formula & space group & theory & shear elastic modulus [GPa] & Young's modulus (Y) [GPa] \\
\hline
Sc$_{4}$Os$_{3}$In & P4/mmm, No. 123 & r²SCAN & 67 & 174 \\
NiAlP & F$\bar{4}$3m, No. 216 & r²SCAN & 52 & 140 \\
PbGaSbO$_{4}$ & P4$_{2}$/m, No. 84 & r²SCAN & 22 & 61 \\
Ti$_{3}$W & P2$_{1}$/m, No. 11 & r²SCAN & 47 & 127 \\
Mn$_{2}$ZrO$_{6}$ & Pbcn, No. 60 & r²SCAN & 125 & 317 \\
Rh$_{4}$Ge$_{3}$Sb$_{6}$Se$_{3}$ & R$\bar{3}$, No. 148 & r²SCAN+rVV10 & 53 & 135 \\
Ti$_{3}$Te$_{7}$ & Pmmn, No. 59 & r²SCAN+D4 & 18 & 43 \\
Hg$_{2}$OCl & P$\bar{1}$, No. 2 & r²SCAN+rVV10 & 6 & 18 \\
CuCo$_{2}$O$_{4}$H & P321, No. 150 & r²SCAN+U & 72 & 192 \\
TiTa5C4 & C2/m & r²SCAN & 136 & 348 \\
Zr3Pt2C2 & R-3m & r²SCAN & 67 & 180 \\
Zr$_{2}$FeSi$_{2}$ & C2/m, No. 12 & r²SCAN & 95 & 235 \\
Ga(NO$_{2}$)$_{3}$ & R$\bar{3}$c, No. 167 & r²SCAN & 9 & 23 \\
Ba$_{2}$GaRhSe$_{5}$ & P$\bar{1}$, No. 2 & r²SCAN & 19 & 48 \\
ordered Mg$_{0.5}$Zn$_{0.5}$BeTe$_{2}$ & Pc, No. 7 & r²SCAN & 26 & 68 \\
Th$_{2}$Cr$_{2}$C$_{3}$ & C2/m, No. 12 & GGA-PBEsol & 74 & 193 \\
InTi$_{4}$S$_{8}$ & R$\bar{3}$m, No. 166 & r²SCAN & 30 & 68 \\
VW & Pm$\bar{3}$m, No. 221 & r²SCAN & 61 & 169 \\
Ca$_{2}$Ge$_{3}$O$_{8}$ & C2/m, No. 12 & r²SCAN & 64 & 168 \\
SrLaAsTe & R3m, No. 160 & r²SCAN+rVV10 & 32 & 78 \\
Ni2TiSi2O8 & P21/c & r²SCAN+U & 68 & 171 \\
Rb3Sc8S12 & P-3m1 & r²SCAN & 35 & 86 \\
Pd$_{4}$AgHg$_{3}$ & P4/mmm, No. 123 & r²SCAN & 39 & 107 \\
CaLaCu$_{3}$Si & Cmmm, No. 65 & r²SCAN & 24 & 65 \\
GdAl$_{31}$O$_{48}$ & P1, No. 1 & r²SCAN & 151 & 376 \\
NaAc2SbO6 & P21/c & r²SCAN & 53 & 135 \\
PdCO$_{3}$ & Pnma, No. 62 & r²SCAN+rVV10 & 23 & 60 \\
TaPt$_{4}$ & I4/m, No. 87 & r²SCAN & 95 & 255 \\
La4O4TeF2 & I4/mmm & r²SCAN & 43 & 111 \\
Mg$_{2}$NiPt & Fm$\bar{3}$m, No. 225 & r²SCAN & 45 & 120 \\
Ni$_{2}$Pd$_{5}$O$_{12}$ & P2/m, No. 10 & r²SCAN+U & 47 & 119 \\
Pd$_{8}$BiS & I4/mmm, No. 139 & r²SCAN+rVV10 & 32 & 85 \\